formula & case & functional & remark & result \\
\hline
reaction Ni(acac)* + H* → Ni* + Hacac* on Al/Ni-terminated NiAl(110) & Hacac: acetylacetone (enol), acac: acetylacetonate & rev-vdW-DF2 & the saddle is only one stage's, and another may be higher; DFT didn't follow the whole path & Ni-O distance in the transition state (breaking bond) 2.02 Å; O-H distance in the transition state (forming bond) 1.22 Å; magnitude of the transition state's imaginary frequency (rigid slab) 1249 cm-1; net Bader charge on the adsorbate in the transition state -1.12 e; zero-point correction to the forward barrier -0.09 eV \\
reaction Ni(CH3N(CH2)CH2CH(CH3)O)(dmap)* → Ni(dmap)* + CH3N(CH2)CH2CH(CH3)O* on Ni-terminated δ-Ni2Si(100) (axes b < a < c) & dmap: 1-dimethylamino-2-propoxide & rev-vdW-DF2 & the saddle has no imaginary mode on a rigid slab & Ni-O distance in the transition state (breaking bond) 2.19 Å; net Bader charge on the adsorbate in the transition state -1.04 e; zero-point correction to the forward barrier -0.01 eV \\
reaction Ni(CH3C(O)CHC(CH2)O)(acac)* → Ni(acac)* + CH3C(O)CHC(CH2)O* on Si-terminated NiSi2(111) & acac: acetylacetonate & rev-vdW-DF2 & the barrier may be too low, as DFT didn't follow the whole path; the barrier may be far too high, as the path may not begin at the reactant's lowest pose & Ni-O distance in the transition state (breaking bond) 2.24 Å; magnitude of the transition state's imaginary frequency (rigid slab) 98 cm-1; net Bader charge on the adsorbate in the transition state -1.91 e; zero-point correction to the forward barrier -0.03 eV \\
Ni(CH$_3$C(O)CHC(CH$_2$)O)(acac)* → Ni(acac)* + CH$_3$C(O)CHC(CH$_2$)O* on the Ni/Si-terminated NiSi(111) surface & acac: acetylacetonate & rev-vdW-DF2 & the surface itself rearranges; close to its periodic image, so may depend on the cell's size; the barrier may be too low, as DFT didn't follow the whole path & Ni-O distance in the transition state (breaking bond) 2.76 Å; magnitude of the transition state's imaginary frequency (rigid slab) 19 cm-1; net Bader charge on the adsorbate in the transition state -3.70 e; zero-point correction to the forward barrier 0.00 eV \\